Calculated properties

At the DFT (r2SCAN) level, a neutral vacancy on the Fe sublattice in Ca1 Fe1 Ir1 Si2 in I$\bar{4}$m2 (Fe-rich growth conditions) shows a unrelaxed formation energy of 1.41 eV and a change of net moment of 3.2 μB.
According to r²SCAN with HSE06 band edges, F substituting for O in Al17 N3 O21 in P1 (1a site (0.84, 0.58, 0.82), most favorable growth conditions for the defect) has a formation energy with Fermi level in mid gap of -0.07 eV.
According to DFT (r2SCAN), a (110)-oriented Ag1 As1 Na2 surface in Cmcm (Na-terminated, with As beneath) has a tensile surface stress averaged over directions of 0.3 N/m.
At the DFT (r2SCAN) level, the (0001) surface of NiAs-type FeSb in P63/mmc (ending in Sb over Fe) shows a work function of 4.53 eV.